* gas-phase reaction In(OtBu)3 + H2S → In(OtBu)2(SH) + tBuOH: transition-state theory on ωB97M-V//PBE0-D3(BJ) (remark: not checked against measurements; the reactants first form a complex; the barrier from the reactants' complex may be much higher) log10 of the reaction frequency per molecule (s⁻¹) in 100 Pa of co-reactant at 200 °C 6.7, log10 of the reaction frequency per molecule (s⁻¹) in 100 Pa of co-reactant at 300 °C 5.9, log10 of the reaction frequency per molecule (s⁻¹) in 100 Pa of co-reactant at 400 °C 5.4
* the gas-phase reaction Ti(OEt)4 + H2 → TiH(OEt)3 + EtOH: transition-state theory on PBE0-D3(BJ) (remark: not checked against measurements; the saddle lies below the separated products) log10 of the reaction frequency per molecule (s⁻¹) in 100 Pa of co-reactant at 200 °C -11.2, log10 of the reaction frequency per molecule (s⁻¹) in 100 Pa of co-reactant at 300 °C -8.6, log10 of the reaction frequency per molecule (s⁻¹) in 100 Pa of co-reactant at 400 °C -6.8
* the gas-phase reaction InBr3 + HF → InFBr2 + HBr: transition-state theory on PBE0-D3(BJ)//ωB97M-V (remark: not checked against measurements; the saddle lies below the separated products; a lower saddle may have been missed; the barrier from the reactants' complex may be much higher) log10 of the reaction frequency per molecule (s⁻¹) in 100 Pa of co-reactant at 200 °C -1.0, log10 of the reaction frequency per molecule (s⁻¹) in 100 Pa of co-reactant at 300 °C 0.4, log10 of the reaction frequency per molecule (s⁻¹) in 100 Pa of co-reactant at 400 °C 0.9
* the gas-phase reaction Ta(OtBu)5 + H2S → Ta(OtBu)4(SH) + tBuOH: transition-state theory on r2SCAN-D4//PBE0-D3(BJ) (remark: not checked against measurements; the saddle lies below the separated products; the barrier from the reactants' complex may be much higher) log10 of the reaction frequency per molecule (s⁻¹) in 100 Pa of co-reactant at 200 °C 1.5, log10 of the reaction frequency per molecule (s⁻¹) in 100 Pa of co-reactant at 300 °C 1.5, log10 of the reaction frequency per molecule (s⁻¹) in 100 Pa of co-reactant at 400 °C 1.5